First-principles data

Task: estimate the RPBE//rev-vdW-DF2 result for the dissociation of adsorbed MoBr4 into adsorbed MoBr3 and Br on O-precovered Mo(110) (10.7 O atoms per nm²) (1.12 nm² cell) (remark: the layer has a lower arrangement that the search missed; the layer rearranges into a higher form than its reference, and a lower one may exist; the clean surface's value is doubtful).
Answer: ΔE_a,app (covered − clean), with gas-phase reference states 3.66 eV

Q: What does r2SCAN+rVV10//rev-vdW-DF2 give for the reaction HCOOH* → HCO* + OH* on Rh(111) precovered with 9.9 F per nm² (1.01 nm² cell) (remark: the same calculation in rev-vdW-DF2 missed its lab check on clean surfaces' barriers; the layer rearranges into a higher form than its reference, and a lower one may exist; the slab's lower magnetic state isn't used; the clean surface's value is doubtful)?
A: The ΔE_a,app (covered − clean), with gas-phase reference states is 0.75 eV.

Task: estimate the rev-vdW-DF2 result for the reaction (CH3)2NNH2* → N(CH3)2* + NH2* on Ru(0001) precovered with 1.3 cod per nm² (1.59 nm² cell, cod: 1,5-cyclooctadiene) (remark: this method missed its lab check on clean surfaces' barriers; the clean surface's cell may differ in width).
Answer: ΔE_a,app (covered − clean), with gas-phase reference states 0.33 eV

Q: What does optB88-vdW//rev-vdW-DF2 give for the reaction Ir(hfac)(CO)2* → Ir(CO)2* + hfac* on Ir(111) precovered with 5.6 NH per nm² (1.61 nm² cell, hfac: hexafluoroacetylacetonate) (remark: the same calculation in rev-vdW-DF2 missed its lab check on clean surfaces' barriers; the layer has a lower arrangement that the search missed; the barrier may be too high, as the path starts above the reactants' lowest state; counts from the reactant's rearranged layer; the top may be too high, as its layer is in a higher form than the reactant's; the search may have missed a lower arrangement of the layer; the clean surface's value is doubtful)?
A: The ΔE_a,app (covered − clean), with gas-phase reference states is 0.86 eV.